{"formula": "Ti30WMo6N39", "sg": "P1", "xc": "r2SCAN", "D_calc [g cm⁻³]": 6.16, "energy above the lowest-energy combination of other phases [meV/atom]": 19, "cohesive energy (E_coh) [eV/atom]": 6.50, "density of states at the Fermi energy [per eV per atom]": 0.32}
{"formula": "Ba5As3O", "sg": "I4/mcm", "xc": "r2SCAN+rVV10", "D_calc [g cm⁻³]": 5.31, "energy above the lowest-energy combination of other phases [meV/atom]": 40, "cohesive energy (E_coh) [eV/atom]": 4.24}